- nickel monoaluminide [Pm-3m], (210) surface plane, outer planes as cut: Ni/Al/Ni/Al at depths of 0.0/0.6/1.3/1.9 Å: rev-vdW-DF2 (remark: not checked against measurements) surface energy (at mid-range chemical potentials) 2.37 J/m², surface energy (Al-poor limit) 2.25 J/m², surface energy (Al-rich limit) 2.48 J/m²